| Compound | Space group | System | Functional | Remark | Result |
|---|---|---|---|---|---|
| LaNiGa2 | Cmmm | r2SCAN structure, axes a < c < b | HSE06 + Boltzmann transport with a constant mean free path | the same calculation in r2SCAN missed its lab check; so anisotropic that a polycrystal's value can lie far from the mean | apparent carrier density from the size of the mean Hall coefficient at 295 K 7.03 ×10²² cm⁻³; Hall mobility at 295 K per nm of mean free path 0.659 cm²/(V s) |
| γ-Nb4N3 | I4/mmm | r2SCAN structure | PBEsol + Boltzmann transport with a constant mean free path | the same calculation in r2SCAN missed its lab check | apparent carrier density from the size of the mean Hall coefficient at 295 K 13.0 ×10²² cm⁻³; Hall mobility at 295 K per nm of mean free path 0.466 cm²/(V s) |
| Laves phase CsBi₂ | - | geometry optimized at the r²SCAN level | r²SCAN + Boltzmann transport with a constant mean free path | this method missed its lab check; without dispersion, so weakly bound layers or chains may lie too far apart; the bands' parts of the mean Hall coefficient nearly cancel, so unequal scattering could change even its sign | apparent carrier density from the size of the mean Hall coefficient at 295 K 14.7 ×10²² cm⁻³; Hall mobility at 295 K per nm of mean free path 0.275 cm²/(V s) |
| NiZnSb | F-43m | r2SCAN structure | r²SCAN with spin–orbit coupling + Boltzmann transport with a constant mean free path | the same calculation in r2SCAN missed its lab check | apparent carrier density from the size of the mean Hall coefficient at 295 K 3.20 ×10²² cm⁻³; Hall mobility at 295 K per nm of mean free path 1.95 cm²/(V s) |
| C15 LaRh₂ | - | geometry optimized at the r²SCAN level | r²SCAN with spin–orbit coupling + Boltzmann transport with a constant mean free path | the same calculation in r2SCAN missed its lab check | apparent carrier density from the size of the mean Hall coefficient at 295 K 2.47 ×10²² cm⁻³; Hall mobility at 295 K per nm of mean free path 1.39 cm²/(V s) |
| La3Nb2N6 | I4/mmm | r2SCAN structure | PBEsol + Boltzmann transport with a constant mean free path | the same calculation in r2SCAN missed its lab check; so anisotropic that a polycrystal's value can lie far from the mean | apparent carrier density from the size of the mean Hall coefficient at 295 K 0.360 ×10²² cm⁻³; Hall mobility at 295 K per nm of mean free path 4.98 cm²/(V s) |
| hexagonal LaPdPb | #189 | geometry optimized at the r²SCAN level | r²SCAN + Boltzmann transport with a constant mean free path | this method missed its lab check; the bands' parts of the mean Hall coefficient nearly cancel, so unequal scattering could change even its sign; so anisotropic that a polycrystal's value can lie far from the mean | apparent carrier density from the size of the mean Hall coefficient at 295 K 1.17 ×10²² cm⁻³; Hall mobility at 295 K per nm of mean free path 1.29 cm²/(V s) |
| MgNi6Ge6 | P6/mmm | r2SCAN structure | LAK + Boltzmann transport with a constant mean free path | the same calculation in r2SCAN missed its lab check; so anisotropic that a polycrystal's value can lie far from the mean | apparent carrier density from the size of the mean Hall coefficient at 295 K 2.47 ×10²² cm⁻³; Hall mobility at 295 K per nm of mean free path 1.85 cm²/(V s) |
| hexagonal Zr₅AgIn₃ | #193 | geometry optimized at the r²SCAN level | r²SCAN + Boltzmann transport with a constant mean free path | this method missed its lab check; the bands' parts of the mean Hall coefficient nearly cancel, so unequal scattering could change even its sign; so anisotropic that a polycrystal's value can lie far from the mean | apparent carrier density from the size of the mean Hall coefficient at 295 K 2.63 ×10²² cm⁻³; Hall mobility at 295 K per nm of mean free path 1.32 cm²/(V s) |
| B11 ZrAg | P4/nmm | r2SCAN structure | r²SCAN with spin–orbit coupling + Boltzmann transport with a constant mean free path | the same calculation in r2SCAN missed its lab check | apparent carrier density from the size of the mean Hall coefficient at 295 K 6.56 ×10²² cm⁻³; Hall mobility at 295 K per nm of mean free path 0.711 cm²/(V s) |
| InTe | Fm-3m | r2SCAN structure | HSE06 + Boltzmann transport with a constant mean free path | the same calculation in r2SCAN missed its lab check; without dispersion, so weakly bound layers or chains may lie too far apart | apparent carrier density from the size of the mean Hall coefficient at 295 K 1.70 ×10²² cm⁻³; Hall mobility at 295 K per nm of mean free path 3.01 cm²/(V s) |
| Cu₂Cd Laves phase | #194 | geometry optimized at the r²SCAN level | LAK + Boltzmann transport with a constant mean free path | the same calculation in r2SCAN missed its lab check | apparent carrier density from the size of the mean Hall coefficient at 295 K 9.44 ×10²² cm⁻³; Hall mobility at 295 K per nm of mean free path 0.685 cm²/(V s) |
| tetragonal Ca₇Ni₄Sn₁₃ | #83 | geometry optimized at the r²SCAN level | LAK + Boltzmann transport with a constant mean free path | the same calculation in r2SCAN missed its lab check; so anisotropic that a polycrystal's value can lie far from the mean | apparent carrier density from the size of the mean Hall coefficient at 295 K 0.541 ×10²² cm⁻³; Hall mobility at 295 K per nm of mean free path 3.96 cm²/(V s) |
| hexagonal Lu₅In₃ | #193 | geometry optimized at the r²SCAN level | r²SCAN + Boltzmann transport with a constant mean free path | this method missed its lab check; a lower, magnetic state may exist; the bands' parts of the mean Hall coefficient nearly cancel, so unequal scattering could change even its sign | apparent carrier density from the size of the mean Hall coefficient at 295 K 2.28 ×10²² cm⁻³; Hall mobility at 295 K per nm of mean free path 1.08 cm²/(V s) |
| alpha-gold monoselenide | - | r2SCAN-optimized geometry with lattice parameters b < c < a | r²SCAN with spin–orbit coupling + Boltzmann transport with a constant mean free path | the same calculation in r2SCAN missed its lab check; without dispersion, so weakly bound layers or chains may lie too far apart; so anisotropic that a polycrystal's value can lie far from the mean; numerically unsure, as it hardly conducts in one direction | apparent carrier density from the size of the mean Hall coefficient at 295 K 0.475 ×10²² cm⁻³ |
| tetragonal YRh₂Ge₂ | #139 | geometry optimized at the r²SCAN level | LAK + Boltzmann transport with a constant mean free path | the same calculation in r2SCAN missed its lab check | apparent carrier density from the size of the mean Hall coefficient at 295 K 1.86 ×10²² cm⁻³; Hall mobility at 295 K per nm of mean free path 2.01 cm²/(V s) |
| ScRu6P4 | P-6m2 | r2SCAN structure | LAK + Boltzmann transport with a constant mean free path | the same calculation in r2SCAN missed its lab check; so anisotropic that a polycrystal's value can lie far from the mean | apparent carrier density from the size of the mean Hall coefficient at 295 K 7.54 ×10²² cm⁻³; Hall mobility at 295 K per nm of mean free path 0.409 cm²/(V s) |
| hexagonal YZnAl | #194 | geometry optimized at the r²SCAN level | LAK + Boltzmann transport with a constant mean free path | the same calculation in r2SCAN missed its lab check | apparent carrier density from the size of the mean Hall coefficient at 295 K 3.44 ×10²² cm⁻³; Hall mobility at 295 K per nm of mean free path 1.13 cm²/(V s) |
| rock-salt tantalum(IV) carbide | - | geometry optimized at the r²SCAN level | PBEsol + Boltzmann transport with a constant mean free path | the same calculation in r2SCAN missed its lab check | apparent carrier density from the size of the mean Hall coefficient at 295 K 6.64 ×10²² cm⁻³; Hall mobility at 295 K per nm of mean free path 1.34 cm²/(V s) |
| LaZn5 | P6/mmm | r2SCAN structure | LAK + Boltzmann transport with a constant mean free path | the same calculation in r2SCAN missed its lab check | apparent carrier density from the size of the mean Hall coefficient at 295 K 1.87 ×10²² cm⁻³; Hall mobility at 295 K per nm of mean free path 1.88 cm²/(V s) |
| Sc2Ni2In | P4/mbm | r2SCAN structure | HSE06 + Boltzmann transport with a constant mean free path | the same calculation in r2SCAN missed its lab check; so anisotropic that a polycrystal's value can lie far from the mean | apparent carrier density from the size of the mean Hall coefficient at 295 K 0.481 ×10²² cm⁻³; Hall mobility at 295 K per nm of mean free path 6.04 cm²/(V s) |
| hexagonal La₃MgBi₅ | #193 | geometry optimized at the r²SCAN level | PBEsol + Boltzmann transport with a constant mean free path | the same calculation in r2SCAN missed its lab check; without dispersion, so weakly bound layers or chains may lie too far apart | apparent carrier density from the size of the mean Hall coefficient at 295 K 2.10 ×10²² cm⁻³; Hall mobility at 295 K per nm of mean free path 0.945 cm²/(V s) |
| HfPtAl | P-62c | r2SCAN structure | HSE06 + Boltzmann transport with a constant mean free path | the same calculation in r2SCAN missed its lab check; so anisotropic that a polycrystal's value can lie far from the mean | apparent carrier density from the size of the mean Hall coefficient at 295 K 0.650 ×10²² cm⁻³; Hall mobility at 295 K per nm of mean free path 2.87 cm²/(V s) |
| hexagonal LaRu₃B₂ | #191 | geometry optimized at the r²SCAN level | r²SCAN with spin–orbit coupling + Boltzmann transport with a constant mean free path | the same calculation in r2SCAN missed its lab check | apparent carrier density from the size of the mean Hall coefficient at 295 K 8.35 ×10²² cm⁻³; Hall mobility at 295 K per nm of mean free path 0.680 cm²/(V s) |